Relaxed structures from a DFT study of the reaction Ti(CH3)Cl3* → TiCl3* + CH3* on Al-terminated γ-TiAl(110) precovered with 8.8 Cl per nm²

They can include metastable forms and reference structures, such as a clean host or a free molecule. Learned potentials proposed many of the starting structures, and made any amorphous part.

A slab (Al48Cl12Ti36), relaxed in rev-vdW-DF2 with the first 48 atoms held:
96
Lattice="12.1905 0 0 -4.0635 11.2331 0 0 0 27.5" pbc="T T F"
Al 0 1.404 6
Al 4.064 1.404 6
Al 8.127 1.404 6
Al 0 4.212 6
Al 4.064 4.212 6
Al 8.127 4.212 6
Al 0 7.021 6
Al 4.064 7.021 6
Al 8.127 7.021 6
Al 0 9.829 6
Al 4.064 9.829 6
Al 8.127 9.829 6
Ti 2.032 0 7.404
Ti 6.095 0 7.404
Ti 10.159 0 7.404
Ti 2.032 2.808 7.404
Ti 6.095 2.808 7.404
Ti 10.159 2.808 7.404
Ti -2.032 5.617 7.404
Ti 2.032 5.617 7.404
Ti 6.095 5.617 7.404
Ti -2.032 8.425 7.404
Ti 2.032 8.425 7.404
Ti 6.095 8.425 7.404
Al 0 1.404 8.808
Al 4.064 1.404 8.808
Al 8.127 1.404 8.808
Al 0 4.212 8.808
Al 4.064 4.212 8.808
Al 8.127 4.212 8.808
Al 0 7.021 8.808
Al 4.064 7.021 8.808
Al 8.127 7.021 8.808
Al 0 9.829 8.808
Al 4.064 9.829 8.808
Al 8.127 9.829 8.808
Ti 2.032 0 10.212
Ti 6.095 0 10.212
Ti 10.159 0 10.212
Ti 2.032 2.808 10.212
Ti 6.095 2.808 10.212
Ti 10.159 2.808 10.212
Ti -2.032 5.617 10.212
Ti 2.032 5.617 10.212
Ti 6.095 5.617 10.212
Ti -2.032 8.425 10.212
Ti 2.032 8.425 10.212
Ti 6.095 8.425 10.212
Al 8.126 1.409 11.6
Al 4.05 4.176 11.646
Al 8.126 4.233 11.601
Al 4.055 7.025 11.574
Al 8.121 7.029 11.593
Al 4.064 9.838 11.597
Al 0.013 1.416 11.7
Al 4.066 1.359 11.69
Al 0 4.207 11.703
Al 0.009 7.016 11.686
Al 0.01 9.807 11.694
Al 8.128 9.846 11.666
Ti 6.046 5.635 12.918
Ti 10.114 0.068 13.032
Ti 2.052 2.771 13.014
Ti 6.139 2.785 13.02
Ti 10.03 2.848 13.034
Ti 2.076 5.681 12.971
Ti -2.061 8.357 12.969
Ti 6.054 8.453 12.965
Ti 10.128 5.606 13.077
Ti 2.143 8.404 13.057
Ti -2.033 11.157 13.059
Ti 2.118 11.191 13.072
Al 7.926 7.024 14.244
Al 4.24 7.02 14.3
Al 7.897 4.29 14.402
Al 4.211 9.817 14.445
Al 8.027 1.438 14.457
Al 4.486 4.243 14.509
Al 7.545 9.753 14.717
Al 4.73 1.465 14.803
Cl 2.057 4.276 14.96
Cl -2.206 9.578 15.044
Cl 2.342 1.321 15.079
Al 10.597 1.05 15.47
Al 10.384 4.099 15.459
Cl -0.839 6.185 15.489
Al 1.558 7.18 15.507
Al 1.752 10.294 15.563
Cl -0.469 2.798 16.729
Cl 0.44 8.86 16.749
Cl 8.702 1.408 16.769
Cl 8.619 4.665 16.797
Cl 3.666 9.635 16.765
Cl 7.423 10.594 16.906
Cl 5.131 0.883 17.015
Cl 2.496 6.331 17.274
